Calculated properties

Crystal & Space group & Method & R(450 nm) [%] & R(550 nm) [%] & R(633 nm) [%] & R(650 nm) [%] \\
\hline
OsVTa$_{6}$ & I4/mmm & r2SCAN meta-GGA & 52 & 53 & 55 & 56 \\
Ag$_{6}$MgSc$_{5}$ & Immm & r2SCAN meta-GGA & 38 & 41 & 47 & 49 \\
SrPtSn & Pnma & r2SCAN meta-GGA & 42 & 39 & 51 & 51 \\
Ga$_{5}$MgO$_{8}$ & F$\bar{4}$3m & r2SCAN meta-GGA & 4 & 3 & 19 & 22 \\